{"compound": "gas-phase dissociation InCpCl2 → InCl2 + Cp", "method": "ωB97M-V//ωB97X-D3(BJ)", "remark": "not checked against measurements", "0 K bond dissociation energy [eV]": 2.19}
{"compound": "the gas-phase dissociation CHI3 → CHI2 + I", "method": "ωB97M-V//ωB97X-D3(BJ)", "remark": "not checked against measurements", "0 K bond dissociation energy [eV]": 1.84}
{"compound": "gas-phase MoI5 fragmenting into MoI4 and atomic iodine", "method": "r2SCAN-D4//ωB97X-D3(BJ)", "remark": "not checked against measurements", "0 K bond dissociation energy [eV]": 0.71}
{"compound": "gas-phase dissociation SiF(NHMe) → Si(NHMe) + F", "method": "PBE0-D3(BJ)//ωB97X-D3(BJ)", "remark": "not checked against measurements", "0 K bond dissociation energy [eV]": 6.10}
{"compound": "gas-phase TiF3 fragmenting into TiF2 and atomic fluorine", "method": "B2GP-PLYP-D3(BJ)//ωB97X-D3(BJ)", "remark": "not checked against measurements", "0 K bond dissociation energy [eV]": 6.31}
{"compound": "the gas-phase dissociation InH2Br → InHBr + H", "method": "PBE0-D3(BJ)//ωB97X-D3(BJ)", "remark": "not checked against measurements", "0 K bond dissociation energy [eV]": 2.77}
{"compound": "gas-phase dissociation RhCp(PH3) → Rh(PH3) + Cp", "method": "ωB97M-V//ωB97X-D3(BJ)", "remark": "not checked against measurements; a ground state's spin is unsure", "0 K bond dissociation energy [eV]": 2.78}
{"compound": "gas-phase SnH2(CF3) fragmenting into SnH(CF3) and atomic hydrogen", "method": "B2GP-PLYP-D3(BJ)//ωB97X-D3(BJ)", "remark": "not checked against measurements", "0 K bond dissociation energy [eV]": 1.78}
{"compound": "gas-phase IrO2F2 fragmenting into IrOF2 and atomic oxygen", "method": "CCSD(T)//ωB97X-D3(BJ)", "remark": "not checked against measurements; some of this molecule's thresholds have a large triples correction", "0 K bond dissociation energy [eV]": 3.18}
{"compound": "the gas-phase dissociation VO(OH)3 → V(OH)3 + O", "method": "ωB97M-V//ωB97X-D3(BJ)", "remark": "not checked against measurements; unsure, as CCSD(T) disagrees", "0 K bond dissociation energy [eV]": 5.68}
{"compound": "the gas-phase dissociation C2HF5 → CF3 + CHF2", "system": "parent molecule: pentafluoroethane", "method": "B2GP-PLYP-D3(BJ)//ωB97X-D3(BJ)", "remark": "not checked against measurements", "0 K bond dissociation energy [eV]": 3.94}
{"compound": "the gas-phase dissociation Y(SiH3)Cl2 → Y(SiH3)Cl + Cl", "method": "r2SCAN-D4//ωB97X-D3(BJ)", "remark": "not checked against measurements", "0 K bond dissociation energy [eV]": 5.35}
{"compound": "the gas-phase dissociation PCl2(OEt) → PCl2 + OEt", "method": "PBE0-D3(BJ)//ωB97X-D3(BJ)", "remark": "not checked against measurements; a structure keeps a stray imaginary mode", "0 K bond dissociation energy [eV]": 3.51}
{"compound": "the gas-phase dissociation GeF4(PMe3) → GeF3(PMe3) + F", "method": "B2GP-PLYP-D3(BJ)//ωB97X-D3(BJ)", "remark": "not checked against measurements", "0 K bond dissociation energy [eV]": 5.23}
{"compound": "gas-phase dissociation GaBr3(py) → GaBr2(py) + Br", "system": "py: pyridine", "method": "B2GP-PLYP-D3(BJ)//ωB97X-D3(BJ)", "remark": "not checked against measurements", "0 K bond dissociation energy [eV]": 3.89}
{"compound": "gas-phase CF2ClCF2Cl fragmenting into CF2ClCF2 and atomic chlorine", "system": "parent molecule: 1,2-dichlorotetrafluoroethane", "method": "CCSD(T)//ωB97X-D3(BJ)", "remark": "not checked against measurements", "0 K bond dissociation energy [eV]": 3.58}